Calculated properties

TaPtSe4 [P2/m], at 3 GPa
functional: r2SCAN+rVV10
calculated band gap: 0.0 eV